amorphous InGaZnO₄ with a low mass density of 5.53 g cm⁻³, O atom (neighbours Ga at 1.91 Å (which has 4 O), Zn at 1.98 Å (4 O), Zn at 2.06 Å (4 O), In at 2.27 Å (5 O); 2.33 Å from the defect) at an O vacancy (charge +2; the missing O was bonded to 1 Ga and 2 Zn; nearest metals Zn at 2.2 Å, Ga at 2.3 Å, Zn at 2.5 Å, Zn at 3.1 Å and Ga at 3.7 Å) by LAK with a full core hole on r²SCAN geometries (remark: such values missed their lab check; a learned potential made the glass) => O K-edge absorption onset shift relative to the same atom without the defect 0.29 eV, O K-edge absorption centroid shift relative to the same atom without the defect -0.24 eV